Formula & Symmetry & Method & Bulk modulus B_0 [GPa] \\
\hline
Np2Te3 & Pnma & r²SCAN+rVV10 & 52 \\
trigonal TcTa15LaBa7O48 & P3, #143 & DFT-r2SCAN & 101 \\
triclinic TcBiO5 & P-1, #2 & r²SCAN+rVV10 & 34 \\
Sr3ONF & Imm2 & DFT-r2SCAN & 72 \\